Computed values

## ordered W0.5Mo0.5 in Cmme, +2% (010) biaxial strain
PBE results
unit-cell edge length a: 3.232 angstrom
unit-cell edge length b: 4.411 angstrom
unit cell dimension c: 9.159 angstrom
mass density: 14.23 g/cm^3
mean nearest-neighbor separation: 2.734 angstrom
minimum first-shell distance around Mo: 2.734 angstrom

## Ti3Cr9Si4 in Pm
PBE results
unit-cell edge length a: 4.621 angstrom
unit-cell edge length b: 4.635 angstrom
unit cell dimension c: 9.218 angstrom
lattice angle β of the conventional cell: 90.00 degrees

## ordered Si1.5Ge0.5C in Cm, +1.5% (001) biaxial strain
r2SCAN results
unit-cell edge length a: 12.28 angstrom
unit-cell edge length b: 3.343 angstrom
unit cell dimension c: 8.216 angstrom
mass density: 3.711 g/cm^3
mean nearest-neighbor separation: 1.986 angstrom
minimum first-shell distance around Si: 1.875 angstrom

## PtPdSi2 in Pmc21
PBE results
unit-cell edge length a: 3.558 angstrom
unit-cell edge length b: 6.099 angstrom
unit cell dimension c: 5.629 angstrom
mass density: 9.725 g/cm^3
mean nearest-neighbor separation: 2.450 angstrom
minimum first-shell distance around Pt: 2.434 angstrom